{"compound": "cubic PPdRu", "space_group": "F4̄3m, #216", "method": "HSE", "D(E) averaged from about 0.2 eV below to about 0.2 eV above E_F [states/eV per atom]": 0.303, "⟨v_F⟩ [10⁵ m/s]": 9.195}
{"compound": "cubic Mn₂SiTa", "space_group": "Fm3̄m, #225", "system": "neutral tantalum vacancy, 32-atom supercell", "method": "PBEsol+DMFT", "largest lasting magnetic moment of any d shell in the paramagnetic regime [μ_B]": 1.484, "maximum instantaneous local moment of a d shell [μ_B]": 2.339}
{"compound": "Cu2GeS2Se", "space_group": "Imm2", "method": "r²SCAN", "D(E) averaged from about 0.2 eV below to about 0.2 eV above E_F [states/eV per atom]": 0.039}
{"compound": "AgZnPS3O", "space_group": "P1", "method": "SevenNet-l3i5 (machine-learned potential)", "bulk modulus K [GPa]": 29}
{"compound": "rhombohedral Pd₃RhTe₆", "space_group": "R3, #146", "method": "AM05", "D(E) averaged from about 0.4 eV below to about 0.4 eV above E_F [states/eV per atom]": 0.546}
{"compound": "Sr2HfPt4Ge3", "space_group": "C222", "system": "Ir substituting for Pt (site 1 of 3), 1 in 12", "method": "r2SCAN+rVV10", "D(E) averaged from about 0.4 eV below to about 0.4 eV above E_F [states/eV per atom]": 0.529}
{"compound": "Pb2SSe", "space_group": "Pmn21", "system": "(100) surface, 6.4 Å film", "method": "r²SCAN", "ionization energy [eV]": 4.70}
{"compound": "hexagonal C₂HfTi₃", "space_group": "P6₃/mmc, #194", "system": "neutral nitrogen interstitial defect, 48-atom supercell", "method": "HSE", "D(E) averaged from about 0.4 eV below to about 0.4 eV above E_F [states/eV per atom]": 0.383}
{"compound": "Y2PdCuAl4", "space_group": "Amm2", "system": "Ni substituting for Cu, 1 in 4", "method": "PET-OMat-S (machine-learned potential)", "substitution energy E_sub [eV]": -0.69}
{"compound": "monoclinic Cd₄HgO₅(100)", "space_group": "C2/m, #12", "system": "14.4 Å thin film", "method": "r²SCAN", "electron affinity χ [eV]": 4.71}
{"compound": "rhombohedral Au₆Cu₇", "space_group": "R3̄m, #166", "method": "HSE", "D(E) averaged from about 0.4 eV below to about 0.4 eV above E_F [states/eV per atom]": 0.241}
{"compound": "BaIrSbO6", "space_group": "P312", "system": "(11-20) surface, 5.3 Å film", "method": "HSE", "magnetic moment per atom [Bohr magnetons per atom]": 0.00}
{"compound": "monoclinic CoPd₂(001)", "space_group": "C2/m, #12", "system": "11.9 Å thin film", "method": "HSE", "calculated electronic band gap [eV]": 0.00}
{"compound": "trigonal N₄Nb₃V", "space_group": "P3m1, #156", "system": "neutral niobium vacancy (site 3 of 3), vs. pure elements, 32 atoms/cell", "method": "DFT-LDA", "remark": "doubtful: it includes the strain energy of another functional's geometry", "formation enthalpy [eV]": 3.84}
{"compound": "MoCo3", "space_group": "Pmmn", "system": "(100) surface, 8.0 Å film", "method": "optB88-vdW", "remark": "doubtful: it includes the strain energy of another functional's geometry", "surface energy [J/m^2]": 2.91}
{"compound": "Mn2CuAs2O8", "space_group": "P-1", "system": "(001) surface, 18.5 Å film", "method": "HSE12", "largest single-site spin moment (m_max) [μ_B]": 4.376}